First-principles data

crystal & space group & theory & result \\
\hline
orthorhombic ordered Sn$_{0.5}$Ge$_{0.25}$Si$_{0.25}$O$_{2}$ & Imm2 & r2SCAN & volume 10.3 Å³/atom \\
Zr4InSiC2 & P-6m2 & PBEsol & formation energy -0.82 eV/atom \\
tetragonal LaW$_{2}$Si$_{2}$C & P4/mmm & PBEsol & formation energy -0.46 eV/atom \\
Ba3InO & Pm-3m & r2SCAN & volume 33.4 Å³/atom \\